Calculated properties

Q: What does dielectric-dependent r2SCAN hybrid on r2SCAN geometries give for W substituting for Si at the C-core vacancy-type Frank partial dislocation in CSi in No. 186 (4H polytype, Burgers vector 1/4[0001], line along ⟨11-20⟩, fault plane (0001), lowest core structure found, one defect per 12.3 Å of line) (remark: the same calculation in r2SCAN missed its lab check in Si)?
A: The binding energy to the dislocation (positive if they attract, Fermi level at mid-gap, charge 0 at the core and +1 in the bulk) is 2.47 eV.